Computed values

ordered Si0.5Ge0.5 [#119]; MACE-MPA-0 (machine-learned potential); shear modulus (VRH average): 45.38 GPa; aggregate Young's modulus Y (VRH): 114.3 GPa; elastic constant C11: 148.5 GPa; elastic constant C12: 30.87 GPa; elastic constant C13: 58.42 GPa; elastic constant C33: 120.0 GPa
ScBP2 [#164], +1.5% uniaxial deformation along [0001], cell otherwise fixed; DFT-r2SCAN; electronic DOS in a window of about ±0.2 eV centered on the Fermi energy: 0.445 states/eV per atom